Computed values

CsRb2SbCl6 (R3) was studied in r2SCAN + SOC, where its valence spin splitting equals 0.00 meV, its conduction split off energy equals 0.55 eV, its conduction spin splitting equals 23 meV and its conduction spin splitting coefficient α equals 0.17 eV Å.
C9H7Cl2NO (P-1) was studied in r2SCAN + SOC, where its valence spin splitting equals 0.00 meV, its valence spin splitting coefficient α equals 0.00 eV Å, its conduction spin splitting equals 0.00 meV and its conduction spin splitting coefficient α equals 0.00 eV Å.
K2Co2PdO6 (C2/m) was studied in r2SCAN + SOC, where its valence spin splitting equals 0.00 meV, its valence spin splitting coefficient α equals 0.00 eV Å, its conduction spin splitting equals 0.00 meV and its conduction spin splitting coefficient α equals 0.00 eV Å.
Within r2SCAN + SOC, AgCuF4 (I4/mcm) is found to have a valence spin splitting of 0.00 meV, a valence spin splitting coefficient α of 0.00 eV Å, a conduction spin splitting of 0.00 meV and a conduction spin splitting coefficient α of 0.00 eV Å.
Within r2SCAN + SOC, potassium orthogermanate (K4GeO4) (P-1) is found to have a valence spin splitting of 0.00 meV, a valence spin splitting coefficient α of 0.00 eV Å, a conduction spin splitting of 0.00 meV and a conduction spin splitting coefficient α of 0.00 eV Å.
Cs2Ag2ZrSe4 (C222) was studied in r2SCAN + SOC, where its valence spin splitting equals 17 meV, its valence spin splitting coefficient α equals 0.09 eV Å, its conduction spin splitting equals 0.00 meV and its conduction spin splitting coefficient α equals 0.11 eV Å.
Ra4SrH10 (R-3m) was studied in r2SCAN + SOC, where its valence spin splitting equals 0.00 meV, its valence spin splitting coefficient α equals 0.00 eV Å, its conduction spin splitting equals 0.00 meV and its conduction spin splitting coefficient α equals 0.00 eV Å.
Ba3CaSn2O6 (P-3m1) was studied in r2SCAN + SOC, where its valence spin splitting equals 0.00 meV, its valence spin splitting coefficient α equals 0.00 eV Å, its conduction spin splitting equals 0.00 meV and its conduction spin splitting coefficient α equals 0.00 eV Å.